Simulation summary

monoclinic La4GeBiS2 (space group #10) was studied in r2SCAN+rVV10, where its S 3p PDOS at E_F (states/eV/S atom) equals 0.045.
Within r²SCAN, Sr2Ag3AuIn4 (space group P-4m2) is found to have a Sr 4d PDOS at E_F (states/eV/Sr atom) of 0.53, an Ag 4d PDOS at E_F (states/eV/Ag atom) of 0.056, an Au 5d PDOS at E_F (states/eV/Au atom) of 0.091, an In 5s PDOS at E_F (states/eV/In atom) of 0.050 and an In 5p PDOS at E_F (states/eV/In atom) of 0.62.
monoclinic Ca2Mg3Si4 (space group #12) was studied in r²SCAN, where its Ca 3d PDOS at E_F (states/eV/Ca atom) equals 0.38 and its Si 3p PDOS at E_F (states/eV/Si atom) equals 0.19.
Ag3TcBr2F6 (space group C2/m) was studied in r²SCAN, where its Ag 4d PDOS at E_F (states/eV/Ag atom) equals 0.46, its Tc 4d PDOS at E_F (states/eV/Tc atom) equals 1.71, its Br 4p PDOS at E_F (states/eV/Br atom) equals 0.55 and its F 2p PDOS at E_F (states/eV/F atom) equals 0.22.
rhombohedral InZr4Te8 (space group #166) was studied in r2SCAN+rVV10, where its In 5s PDOS at E_F (states/eV/In atom) equals 0.092, its In 5p PDOS at E_F (states/eV/In atom) equals 0.033, its Zr 4d PDOS at E_F (states/eV/Zr atom) equals 0.84, its Te 5s PDOS at E_F (states/eV/Te atom) equals 0.008 and its Te 5p PDOS at E_F (states/eV/Te atom) equals 0.093.
trigonal CrCoAs2 (space group #164) was studied in r²SCAN, where its Cr 3d PDOS at E_F (states/eV/Cr atom) equals 0.43, its Co 3d PDOS at E_F (states/eV/Co atom) equals 0.51, its As 4s PDOS at E_F (states/eV/As atom) equals 0.031 and its As 4p PDOS at E_F (states/eV/As atom) equals 0.25.
Within r²SCAN, triclinic Fe3Co (space group #2) is found to have a Fe 3d PDOS at E_F (states/eV/Fe atom) of 0.27 and a Co 3d PDOS at E_F (states/eV/Co atom) of 0.17.
Within r²SCAN, trigonal Ti3O (space group #149) is found to have a Ti 3d PDOS at E_F (states/eV/Ti atom) of 0.64 and an O 2p PDOS at E_F (states/eV/O atom) of 0.018.
tetragonal Hf3ZrZn4 (space group #123) was studied in r²SCAN, where its Hf 5d PDOS at E_F (states/eV/Hf atom) equals 0.31, its Zr 4d PDOS at E_F (states/eV/Zr atom) equals 0.32 and its Zn 3d PDOS at E_F (states/eV/Zn atom) equals 0.005.
Sc4GeCBi (space group Cmcm) was studied in r²SCAN, where its Sc 3d PDOS at E_F (states/eV/Sc atom) equals 1.10, its Ge 4s PDOS at E_F (states/eV/Ge atom) equals 0.008, its Ge 4p PDOS at E_F (states/eV/Ge atom) equals 0.089, its C 2p PDOS at E_F (states/eV/C atom) equals 0.044, its Bi 6s PDOS at E_F (states/eV/Bi atom) equals 0.007 and its Bi 6p PDOS at E_F (states/eV/Bi atom) equals 0.045.
Within r²SCAN, tetragonal La2Pt4InSb3 (space group #115) is found to have a La 5d PDOS at E_F (states/eV/La atom) of 0.48, a La 4f PDOS at E_F (states/eV/La atom) of 0.10, a Pt 5d PDOS at E_F (states/eV/Pt atom) of 0.21, an In 5s PDOS at E_F (states/eV/In atom) of 0.091, an In 5p PDOS at E_F (states/eV/In atom) of 0.28 and a Sb 5s PDOS at E_F (states/eV/Sb atom) of 0.038.
Th6Mn23-type Zr6Fe23 (space group Fm-3m) was studied in r²SCAN, where its Zr 4d PDOS at E_F (states/eV/Zr atom) equals 0.51 and its Fe 3d PDOS at E_F (states/eV/Fe atom) equals 0.49.
YSc3Ag4 (space group P4/mmm) was studied in r²SCAN, where its Y 4d PDOS at E_F (states/eV/Y atom) equals 0.80, its Sc 3d PDOS at E_F (states/eV/Sc atom) equals 0.92 and its Ag 4d PDOS at E_F (states/eV/Ag atom) equals 0.061.
monoclinic Sr6FeRu2O12 (space group #12) was studied in r2SCAN+U, where its Sr 4d PDOS at E_F (states/eV/Sr atom) equals 0.047, its Fe 3d PDOS at E_F (states/eV/Fe atom) equals 0.096, its Ru 4d PDOS at E_F (states/eV/Ru atom) equals 1.59 and its O 2p PDOS at E_F (states/eV/O atom) equals 0.13.
Within r²SCAN, monoclinic ScAu2Zn2 (space group #11) is found to have a Sc 3d PDOS at E_F (states/eV/Sc atom) of 0.67, an Au 5d PDOS at E_F (states/eV/Au atom) of 0.054 and a Zn 3d PDOS at E_F (states/eV/Zn atom) of 0.006.
tetragonal Ni2AgAl3 (space group #123) was studied in r²SCAN, where its Ni 3d PDOS at E_F (states/eV/Ni atom) equals 0.38, its Ag 4d PDOS at E_F (states/eV/Ag atom) equals 0.041 and its Al 3p PDOS at E_F (states/eV/Al atom) equals 0.24.